According to r2SCAN meta-GGA, Ti2VCo3 in P-3m1 has an average Bader volume of Ti of 9.6 Å^3, an average Bader volume of V of 11.0 Å^3 and an average Bader volume of Co of 15.7 Å^3.